- YScGe (space group P4/nmm): DFT (r2SCAN) density 4.927 g/cm³, mean distance to the nearest neighbour 2.965 Å, lattice constant a 4.218 Å, lattice constant c 7.823 Å, mean distance from the Sc site to its 8 nearest neighbours 2.952 Å